Compound; Symmetry; System; Method; Remark; Surface formation energy [J m-2]
MnPt3Cu; Cmcm; (010) surface, 9.2 Å film; HSE12s; "not the ground state; doubtful: it includes the strain energy of another functional's geometry"; 1.7
CaNiAsN(100) surface; P4/nmm; 5.5 Å thin film; r²SCAN+rVV10; -; 1.4